{"formula": "a-InGaZnO4 obtained at a quenching rate of 270 K ps⁻¹", "case": "Ga atom (bonded to 5 O; 3.54 Å from the defect) at interstitial H (charge +1; as a hydroxyl; nearest metals Ga at 2.3 Å, Ga at 2.5 Å, In at 3.2 Å, Ga at 3.4 Å and In at 3.5 Å)", "xc": "r2SCAN", "remark": "such values missed their lab check; a learned potential made the glass; includes a lasting rearrangement of the glass", "quadrupole coupling C_Q of ⁷¹Ga [MHz]": 18.4, "field-gradient asymmetry η": 0.70}